Calculated properties

wurtzite-structure AlN with 33.3% of its cation sites occupied by La, (0001) thin film under +3% biaxial strain, one quasirandom Al32La16N48 supercell
functional: DFT (LDA)
remark: not checked against measurements
basal-plane static dielectric constant at fixed strain: 17.30
static relative permittivity ε_r along c at constant strain: 19.39

Pb2ZrTiO6 (PZT 50/50) (R3m), Ta at an interstitial site
functional: DD-RSH-CAM
remark: this charge state isn't settled
d_NN(Ta–O) at q = -1: 2.11 Å

the gas-phase dissociative ionization e⁻ + RuEt → Ru⁺ + C2H5 + 2 e⁻
functional: PBE0-D3(BJ)//ωB97X-D3(BJ)
remark: not checked against measurements; a species has a lower, rearranged form; an atom's spin-orbit lowering may be too small
thermochemical threshold at 0 K: 9.36 eV

CH3C(C)CHC(C)CH3/Ru(0001)
functional: rev-vdW-DF2
q_Bader(ads): -0.96 e
adsorption-induced work function change at a coverage of one adsorbate per 1.02 nm²: -0.84 eV
wavenumber of the stiffest harmonic adsorbate mode: 3019 cm-1

a free-standing (010) film of 6 cation layers cut from polar orthorhombic (Pca21) Hf0.5Zr0.5O2, polar axis c, Hf and Zr in alternate planes, 2×1 cell, bare
functional: r²SCAN+rVV10
remark: this method missed its lab check
cation interlayer relaxation Δd_1,2 vs. bulk (counted from the surface inward, top and bottom averaged): 3.8 %
cation interlayer relaxation Δd_2,3 vs. bulk (counted from the surface inward, top and bottom averaged): -0.7 %
cation interlayer relaxation Δd_3,4 vs. bulk (counted from the surface inward, top and bottom averaged): 0.5 %

wz-GaN with Sc on 50% of all cation sites, added plane by plane to adjacent (0001) layers, Ga24Sc24N48 supercell, cell shape and volume relaxed to zero stress
functional: DFT-r2SCAN
remark: not checked against measurements
√(C_33^D/ρ): 7.46 km/s

the gas-phase reaction SbH2F → SbH2 + F
functional: a collision-limit estimate on ωB97M(2)//PBE0-D3(BJ)
remark: not checked against measurements
upper limit of log10 k∞ (k∞ in s⁻¹) at 200 °C: -30.1
upper limit of log10 k∞ (k∞ in s⁻¹) at 300 °C: -21.9
upper limit of log10 k∞ (k∞ in s⁻¹) at 400 °C: -16.2

Br-atom loss on electron ionization of gaseous SnCl2Br (products: SnCl2⁺ + Br + 2 e⁻)
functional: PBE0-D3(BJ)//ωB97X-D3(BJ)
remark: not checked against measurements
thermochemical threshold at 0 K: 11.29 eV